Simulation summary

Task: estimate the result of a mean-field microkinetic model on r2SCAN+rVV10//rev-vdW-DF2 (worse than guessing on published processes) for thermal ALD of Ni2Al3 on Al-terminated Ni2Al3(10-11) from Ni(EtCp)2, then AlH3(N(CH3)3) (doses: 10 Pa for 2 s then 100 Pa for 10 s, with 5 s purges) (remark: this model missed its lab check; the model has no sink for the precursor's carbon, so any that stays limits growth; the cycles deposit an excess of the co-reactant's metal, with solid AlN favoured; the co-reactant alone keeps depositing its own metal).
Answer: net growth per cycle (GPC) of Al at 400 °C 1.1e+07 atoms/nm² and net growth per cycle (GPC) of Ni at 400 °C 0.00 atoms/nm²

Task: estimate the HSE06 on r2SCAN geometries result for a Ga atom (bonded to 4 O; 3.24 Å from the defect) at an O vacancy holding two H (charge 0; as two H on metals; the missing O was bonded to 2 Ga and 1 Zn; nearest metals Ga at 1.8 Å, Ga at 2.1 Å, Zn at 2.1 Å, Ga at 3.5 Å and Zn at 3.7 Å) in amorphous Ga-Zn-O with Ga:Zn = 1:1 (remark: such values missed their lab check; a learned potential made the glass).
Answer: ⁷¹Ga quadrupole coupling constant (C_Q) -16.2 MHz